Formula & System & Theory & Remark & ΔE$_B$(O 1s) with respect to the pristine-film O average [eV] \\
\hline
amorphous InGaZnO4 & O atom (of a hydroxyl; neighbours In at 2.23 Å (which has 5 O), In at 2.31 Å (6 O), In at 2.34 Å (3 O); H at 0.977 Å; 0.98 Å from the defect) at interstitial H (charge -1; as a hydroxyl; nearest metals In at 2.5 Å, In at 2.5 Å, In at 2.6 Å, Zn at 2.9 Å and Ga at 3.1 Å) & r2SCAN ΔSCF & a learned potential made the glass; metals trap two of the electrons, and in HSE06 such forms are almost never as stable as charge +1; includes a lasting rearrangement of the glass; without the cell's charged background, about 0.2 eV higher per unit of positive charge & 1.90 \\